First-principles data

At the r²SCAN level, lithium strontium orthosilicate (Li$_{2}$SrSiO$_{4}$) (P3$_{1}$21) (remark: signs depend on the cell's orientation) shows a second harmonic generation (SHG) coefficient d$_{11}$ of 0.17 pm/V.
According to r²SCAN+U, NiZnCaF$_{6}$ (P4$_{2}$nm) has a heat of formation of -3.01 eV per atom.
At the r²SCAN level, kesterite Ag2ZnGeS4 (I-4) shows a √⟨u_c²⟩ of S at 298 K of 0.127 angstrom and a S RMS displacement ⊥ c at 298 K of 0.113 angstrom.
According to r²SCAN, rhodium dioxide (RhO$_{2}$) (P4$_{2}$/mnm) has a mean vibrational wavenumber of the Rh sublattice of 270 1/cm and a mean vibrational wavenumber of the O sublattice of 515 1/cm.